Calculated properties

DD-PBE0 on HSE06 geometries run on MgO (magnesium monoxide), Na–vacancy complex (Na_Mg–V_O), charge 0, spin 1/2, about C4v symmetry, nucleus: Mg with 5 O at 2.03 to 2.09 Å, with the most spin (remark: the isotropic part lacks core polarization) finished: ²⁵Mg Fermi contact term a_iso = -15.9 MHz, anisotropic ²⁵Mg hyperfine coupling constant b (A∥ = a + 2b) = -1.77 MHz